- Fe7Co2Al3 (C2/m): LDA density of electronic states g(E) within roughly 0.4 eV on either side of the Fermi level 0.987 states/eV per atom, spin polarization near E$_F$ -0.59 %, maximum local spin moment 2.334 Bohr magnetons
- Fe$_2$Pu (P6$_3$/mmc, #194): r²SCAN (remark: doubtful: the cells may be in different spin or electronic states, so their differences needn't come from the stated change) density of electronic states g(E) within roughly 0.4 eV on either side of the Fermi level 2.154 states/eV per atom
- NbSTe (Cm, #8), P = 1.5 GPa: optB86b-vdW (remark: doubtful: the average over energy may be far from the value at the Fermi level itself, and can even change the other way) density of electronic states g(E) within roughly 0.4 eV on either side of the Fermi level 0.710 states/eV per atom
- GeSb$_2$Zr$_6$ (P$\bar{6}$, #174): GGA-PBEsol density of electronic states g(E) within roughly 0.4 eV on either side of the Fermi level 0.628 states/eV per atom, energy measured from that of the P$\bar{6}$2m ordering with an unlike-pair fraction of 50% 72.34 meV/atom
- MnNi$_{14}$Sn (P4/mmm, #123): GGA-PBEsol density of electronic states g(E) within roughly 0.4 eV on either side of the Fermi level 1.356 states/eV per atom, spin polarization near E$_F$ -40.98 %, maximum local spin moment 3.177 Bohr magnetons
- Hf$_2$Ni$_{12}$Si$_7$ (P$\bar{3}$, #147): HSEsol density of electronic states g(E) within roughly 0.4 eV on either side of the Fermi level 0.347 states/eV per atom
- AgAl$_3$NiPtZr$_3$ (P$\bar{6}$2m, #189): HISS density of electronic states g(E) within roughly 0.4 eV on either side of the Fermi level 0.328 states/eV per atom
- CPb$_2$Si$_{11}$ (Imm2, #44): v2-sregTM density of electronic states g(E) within roughly 0.4 eV on either side of the Fermi level 0.183 states/eV per atom
- Y2FeCoGe4 (C2), +2.25% (001) biaxial strain, out-of-plane dimension fixed: r²SCAN density of electronic states g(E) within roughly 0.4 eV on either side of the Fermi level 0.699 states/eV per atom, ΔE vs. the undeformed cell 13.98 meV/atom, mean in-plane stress σ$_∥$ (positive = tensile) 5.349 GPa
- Mg$_3$Pd$_8$Pt (R$\bar{3}$m, #166): GGA-PBEsol density of electronic states g(E) within roughly 0.4 eV on either side of the Fermi level 0.636 states/eV per atom, G$_{Hill}$ 39.21 GPa, Hill-averaged Young's modulus 108.0 GPa, second-order elastic constant C$_{11}$ 222.2 GPa, second-order elastic constant C$_{12}$ 117.2 GPa, second-order elastic constant C$_{13}$ 95.94 GPa
- orthorhombic perovskite MoO$_3$Sr (Imma, #74), under biaxial strain of +1.6% in the (001) plane: GGA-PBEsol density of electronic states g(E) within roughly 0.4 eV on either side of the Fermi level 0.375 states/eV per atom, ΔE vs. the undeformed cell 5.835 meV/atom, mean in-plane stress σ$_∥$ (positive = tensile) 4.694 GPa
- TaNb5C3S6 (Cm): HSE03 density of electronic states g(E) within roughly 0.4 eV on either side of the Fermi level 0.239 states/eV per atom
- GeMn$_2$Rh$_3$ (P6$_3$/mmc, #194), using the Mn$_2$Co$_3$Ge cell parameters: LDA density of electronic states g(E) within roughly 0.4 eV on either side of the Fermi level 1.061 states/eV per atom, spin polarization near E$_F$ 2.03 %, maximum local spin moment 3.183 Bohr magnetons
- GaNi$_2$Pd$_8$ (C2/m, #12), without spin polarization: OFR2 density of electronic states g(E) within roughly 0.4 eV on either side of the Fermi level 1.492 states/eV per atom
- Ir4CuAuZn6 (P2/m): GGA-PBEsol density of electronic states g(E) within roughly 0.4 eV on either side of the Fermi level 0.276 states/eV per atom, energy relative to the C2/m ordering -6.032 meV/atom
- Al$_2$Ge$_4$Mn$_6$Sc (P$\bar{6}$m2, #187), AFM, alternating (0001) planes: TASK density of electronic states g(E) within roughly 0.4 eV on either side of the Fermi level 0.635 states/eV per atom, maximum local spin moment 2.792 Bohr magnetons